Simulation summary

TiCoCu2 (Fmmm, no. 69) by EAM (force field) (remark: doubtful: it relaxed to a cell whose proportions differ from the given one's by over 8%) -> arithmetic mean of the Voigt and Reuss shear moduli 25.56 GPa, aggregate Young's modulus Y (VRH) 71.09 GPa, elastic stiffness c11 122.9 GPa, elastic stiffness c12 118.8 GPa, elastic stiffness c13 93.75 GPa, elastic stiffness c33 121.6 GPa
K4Ag2Au2SeS3 (Imm2, no. 44) by MACE-MPA-0 (machine-learned potential) -> arithmetic mean of the Voigt and Reuss shear moduli 15.28 GPa, aggregate Young's modulus Y (VRH) 39.77 GPa, maximum phonon frequency at Γ (simulation cell) 250.9 cm^-1, E_mix (ref. K2AgAuS2 and K2AgAuSe2, both P-6m2) -1.828 meV atom⁻¹, isotropic Poisson ratio (VRH) 0.301, aggregate compressional wave velocity VP 3.329 km/s
Zr4Zn2In5 (P2/m, no. 10) by PET-OMat-S (machine-learned potential) -> arithmetic mean of the Voigt and Reuss shear moduli 47.64 GPa, aggregate Young's modulus Y (VRH) 120.7 GPa, isotropic Poisson ratio (VRH) 0.267, aggregate compressional wave velocity VP 4.440 km/s, polycrystalline shear wave velocity 2.504 km/s, θD from the mean sound velocity 299.4 K
Ti4Ru2Fe4Ir2ZnGa3 (Fmm2, no. 42) by MACE-MPA-0 (machine-learned potential) -> arithmetic mean of the Voigt and Reuss shear moduli 92.54 GPa, aggregate Young's modulus Y (VRH) 239.1 GPa, maximum phonon frequency at Γ (simulation cell) 246.2 cm^-1, E_mix (ref. Ti2RuFe2IrGa2 and Ti2RuFe2IrZn2, both P-4m2) -1.124 meV atom⁻¹, isotropic Poisson ratio (VRH) 0.292, aggregate compressional wave velocity VP 5.673 km/s
RbNaCuP (P2_1/m, no. 11) by DFT-r2SCAN -> arithmetic mean of the Voigt and Reuss shear moduli 11.24 GPa, aggregate Young's modulus Y (VRH) 28.27 GPa, isotropic Poisson ratio (VRH) 0.258, aggregate compressional wave velocity VP 3.262 km/s, polycrystalline shear wave velocity 1.864 km/s, θD from the mean sound velocity 208.0 K
CePd2Al7In (Cm, no. 8) by PET-OMat-S (machine-learned potential) -> arithmetic mean of the Voigt and Reuss shear moduli 40.98 GPa, aggregate Young's modulus Y (VRH) 106.1 GPa, maximum phonon frequency at Γ (simulation cell) 339.9 cm^-1, E_mix (ref. CePd2Al8 and CePd2In8, both C2/m) 29.16 meV atom⁻¹, isotropic Poisson ratio (VRH) 0.295, aggregate compressional wave velocity VP 5.140 km/s
Hf5Cr3Zn4N4 (Cm, no. 8) by MACE-MPA-0 (machine-learned potential) -> arithmetic mean of the Voigt and Reuss shear moduli 58.20 GPa, aggregate Young's modulus Y (VRH) 149.3 GPa, maximum phonon frequency at Γ (simulation cell) 385.5 cm^-1, isotropic Poisson ratio (VRH) 0.282, aggregate compressional wave velocity VP 4.321 km/s, polycrystalline shear wave velocity 2.380 km/s
α-TeO2 (P4_12_12, no. 92) by DFT-PBEsol -> arithmetic mean of the Voigt and Reuss shear moduli 29.04 GPa, aggregate Young's modulus Y (VRH) 71.48 GPa, elastic stiffness c11 58.65 GPa, elastic stiffness c12 43.34 GPa, elastic stiffness c13 20.53 GPa, elastic stiffness c33 117.2 GPa; vs lab value: shear modulus = 20.4 GPa (paratellurite, 298 K, isotropic average), Young's modulus = 45 GPa, C11 = 55.7 GPa (tetragonal, single crystal, 298 K), C12 = 51.2 GPa (single crystal), C13 = 22 GPa (tetragonal, single crystal), C33 = 106 GPa (tetragonal, single crystal)
Ga2Te3Se2 (C2/m, no. 12) by rVV10 -> arithmetic mean of the Voigt and Reuss shear moduli 13.63 GPa, aggregate Young's modulus Y (VRH) 33.84 GPa, maximum phonon frequency at Γ (simulation cell) 255.5 cm^-1, isotropic Poisson ratio (VRH) 0.241
In2AlGa3As4Sb2 (P1, no. 1) by DFT-PBEsol (remark: doubtful: it relaxed to a cell whose proportions differ from the given one's by over 8%) -> arithmetic mean of the Voigt and Reuss shear moduli 31.86 GPa, aggregate Young's modulus Y (VRH) 80.75 GPa, maximum phonon frequency at Γ (simulation cell) 337.7 cm^-1, E_mix (ref. InAl2As2Sb and InGa2As2Sb, both Cm) -1.688 meV atom⁻¹, isotropic Poisson ratio (VRH) 0.267, Vickers hardness HV from an empirical formula 4.811 GPa
Hf3CuGa3 (C2/m, no. 12) by SevenNet-l3i5 (machine-learned potential) -> arithmetic mean of the Voigt and Reuss shear moduli 35.01 GPa, aggregate Young's modulus Y (VRH) 95.99 GPa, isotropic Poisson ratio (VRH) 0.371
SrCaAuP (Cm, no. 8) by PET-OMat-S (machine-learned potential) -> arithmetic mean of the Voigt and Reuss shear moduli 12.58 GPa, aggregate Young's modulus Y (VRH) 33.01 GPa, maximum phonon frequency at Γ (simulation cell) 268.1 cm^-1, E_mix (ref. Sr2AuP and Ca2AuP, both R3m) 12.58 meV atom⁻¹, isotropic Poisson ratio (VRH) 0.312, aggregate compressional wave velocity VP 3.056 km/s
MgTa2S4 (Pnnm, no. 58) by DFT-r2SCAN -> arithmetic mean of the Voigt and Reuss shear moduli 64.48 GPa, aggregate Young's modulus Y (VRH) 159.2 GPa, isotropic Poisson ratio (VRH) 0.235, aggregate compressional wave velocity VP 5.219 km/s, polycrystalline shear wave velocity 3.073 km/s, θD from the mean sound velocity 387.8 K
LaYO3 (R-3, no. 148) by MACE-MPA-0 (machine-learned potential) -> arithmetic mean of the Voigt and Reuss shear moduli 47.30 GPa, aggregate Young's modulus Y (VRH) 125.0 GPa, elastic stiffness c11 213.2 GPa, elastic stiffness c12 111.2 GPa, elastic stiffness c13 75.78 GPa, elastic stiffness c33 138.0 GPa
V2GaC (R-3m) by PET-MAD-S 1.6 (machine-learned potential) -> arithmetic mean of the Voigt and Reuss shear moduli 103.4 GPa, aggregate Young's modulus Y (VRH) 252.1 GPa, elastic stiffness c11 280.9 GPa, elastic stiffness c12 47.74 GPa, elastic stiffness c13 102.6 GPa, elastic stiffness c33 283.2 GPa
Al2InGaP3Sb (Amm2, no. 38) by SevenNet-0 (machine-learned potential) -> arithmetic mean of the Voigt and Reuss shear moduli 25.14 GPa, aggregate Young's modulus Y (VRH) 66.61 GPa, maximum phonon frequency at Γ (simulation cell) 389.8 cm^-1, E_mix (ref. In3GaP3Sb and Al3GaP3Sb, both Amm2) -2.864 meV atom⁻¹, isotropic Poisson ratio (VRH) 0.325, Vickers hardness HV from an empirical formula 3.796 GPa
Nb2CuC (P63/mmc) by PET-OMat-S (machine-learned potential) -> arithmetic mean of the Voigt and Reuss shear moduli 63.07 GPa, aggregate Young's modulus Y (VRH) 167.2 GPa, elastic stiffness c11 260.7 GPa, elastic stiffness c12 108.5 GPa, elastic stiffness c13 117.2 GPa, elastic stiffness c33 233.2 GPa
AgAlSiTe2Se2 (C2, no. 5) by DFT-r2SCAN -> arithmetic mean of the Voigt and Reuss shear moduli 18.62 GPa, aggregate Young's modulus Y (VRH) 47.31 GPa, E_mix (ref. AgAlSiTe4 and AgAlSiSe4, both I-4) 12.71 meV atom⁻¹, isotropic Poisson ratio (VRH) 0.271, aggregate compressional wave velocity VP 3.483 km/s, polycrystalline shear wave velocity 1.954 km/s
Mg2YAu (Cmcm, no. 63) by PET-OMAD-S (machine-learned potential) -> arithmetic mean of the Voigt and Reuss shear moduli 22.51 GPa, aggregate Young's modulus Y (VRH) 60.05 GPa, isotropic Poisson ratio (VRH) 0.334, aggregate compressional wave velocity VP 3.809 km/s, polycrystalline shear wave velocity 1.901 km/s, θD from the mean sound velocity 225.6 K
GaTaO4 (C2/m, no. 12) by MACE-MPA-0 (machine-learned potential) -> arithmetic mean of the Voigt and Reuss shear moduli 50.44 GPa, aggregate Young's modulus Y (VRH) 136.6 GPa, isotropic Poisson ratio (VRH) 0.354, aggregate compressional wave velocity VP 5.763 km/s, polycrystalline shear wave velocity 2.738 km/s, θD from the mean sound velocity 390.6 K
BaPdSe2 (Cmcm) by DFT-r2SCAN -> arithmetic mean of the Voigt and Reuss shear moduli 17.69 GPa, aggregate Young's modulus Y (VRH) 46.12 GPa, isotropic Poisson ratio (VRH) 0.304, aggregate compressional wave velocity VP 3.290 km/s, polycrystalline shear wave velocity 1.747 km/s, θD from the mean sound velocity 189.7 K
AgAu3Sn4Sb4 (P-43m, no. 215) by DFT-PBEsol -> arithmetic mean of the Voigt and Reuss shear moduli 7.98 GPa, aggregate Young's modulus Y (VRH) 23.12 GPa, maximum phonon frequency at Γ (simulation cell) 128.8 cm^-1, E_mix (ref. AgSnSb and AuSnSb, both F-43m) 0.503 meV atom⁻¹, isotropic Poisson ratio (VRH) 0.448, aggregate compressional wave velocity VP 3.068 km/s
GaAl3InBP6 (Cm, no. 8) by PET-MAD-S 1.6+D3(BJ) (machine-learned potential) -> arithmetic mean of the Voigt and Reuss shear moduli 50.96 GPa, aggregate Young's modulus Y (VRH) 128.0 GPa, maximum phonon frequency at Γ (simulation cell) 632.5 cm^-1, isotropic Poisson ratio (VRH) 0.256, Vickers hardness HV from an empirical formula 7.695 GPa, aggregate compressional wave velocity VP 6.882 km/s
Zr2VAuN (P4/mmm, no. 123) by SevenNet-l3i5 (machine-learned potential) -> arithmetic mean of the Voigt and Reuss shear moduli 44.76 GPa, aggregate Young's modulus Y (VRH) 121.4 GPa, elastic stiffness c11 207.4 GPa, elastic stiffness c12 76.24 GPa, elastic stiffness c13 107.4 GPa, elastic stiffness c33 309.3 GPa